DFT results

r2SCAN meta-GGA run on Ga3Al3N5P (Cm), carbon dopant on a nitrogen site (C_N) (site 1 of 5), 1 in 15 finished: length of lattice vector a = 12.26 angstrom, length of lattice vector b = 3.200 angstrom, unit-cell edge length c = 7.788 angstrom, average bond length at the dopant site (4 nearest neighbors) = 1.971 angstrom, volumetric strain based on volume per atom = 0.293 %
MS-PBEl run on ilmenite-type ZnGeO3 (R-3), Sc substituting for Zn, 1 in 8 finished: calculated largest energy gap near the Fermi level = 2.699 eV, calculated occupied-unoccupied gap = 0.000 eV
DFT (PBEsol) run on Ti3MoGa2 (Cmmm), (100) surface plane, 8.5 Å film finished: WF = 4.53 eV
HISS run on Hf2ZrSnSe8 (P3m1), bismuth dopant on a tin site (Bi_Sn), 1 in 4 finished: calculated largest energy gap near the Fermi level = 0.286 eV, calculated occupied-unoccupied gap = 0.000 eV
HSE06 hybrid DFT run on Hf6In2N (P-3m1), (10-10) surface plane, 10.8 Å film (remark: doubtful: it includes the strain energy of another functional's geometry) finished: surface formation energy = 1.61 J m⁻²
DFT-LDA run on Ag4AlInGa2S8 (C2/m) finished: calculated electronic band gap = 0.71 eV
r²SCAN+rVV10+SOC run on HfSn3S5Se3 (Pm), 2D form, 1 layer finished: energy of cleavage = 0.26 J m⁻²
DFT (PBEsol) run on Mn2FeGe, slab cut parallel to the (110) plane, about 8 Å thick, with Re for the outermost Mn (remark: doubtful) finished: magnetic moment = 0.27 μ_B/atom
r2SCAN meta-GGA run on YSc4In3N8 (P2/m) finished: length of lattice vector a = 7.918 angstrom, length of lattice vector b = 3.273 angstrom, unit-cell edge length c = 8.033 angstrom
PET-OMat-S (machine-learned potential) run on RuNi5 (Pmmn) finished: Voigt–Reuss–Hill shear modulus = 91.02 GPa, Hill Young's modulus EH = 235.5 GPa, isotropic Poisson ratio (VRH) = 0.293, polycrystalline longitudinal sound velocity = 5.682 km/s, polycrystalline transverse sound velocity = 3.072 km/s, elastic-constant Debye temperature TD = 454.6 K
r2SCAN meta-GGA run on Li2ThTl2S4 (C2/m), Sb substituting for S (next to 1 Li), 1 in 16 finished: length of lattice vector a = 15.11 angstrom, length of lattice vector b = 4.228 angstrom, unit-cell edge length c = 7.456 angstrom, ⟨dNN⟩ at the dopant site = 2.901 angstrom, volumetric strain based on volume per atom = 1.726 %
HSEsol run on Cd4O2TeSe (I-4) finished: calculated electronic band gap = 0.65 eV
HISS run on Sc8P3S4O (R-3m) finished: electronic density of states near the Fermi level (within about 0.4 eV) = 0.303 states/eV per atom
r2SCAN meta-GGA run on Hf2Nb2Ti3C7 (R-3m) finished: electronic density of states near the Fermi level (within about 0.4 eV) = 0.200 states/eV per atom
r2SCAN meta-GGA run on Hf2CuGa (Fm-3m), (110) surface plane, 9.2 Å film finished: electronic density of states near the Fermi level (within about 0.2 eV) = 0.816 states/eV per atom
HSE06 hybrid DFT run on yttrium disulfide (P21/c), (001) surface plane, 3.9 Å film finished: calculated electronic band gap = 3.59 eV